Computed values

Mg2ScAu2Ga2 (R-3m) by PET-OMat-S (machine-learned potential) → elastic constant C44 35.55 GPa, Poisson's ratio (Hill average) 0.289, longitudinal speed of sound in a polycrystal 4.053 km/s, transverse speed of sound in a polycrystal 2.208 km/s, elastic Debye temperature 274.6 K
AgTiPt6 (P4/mmm) by DFT-PBEsol → density of states within about 0.2 eV of the Fermi level 0.820 states/eV per atom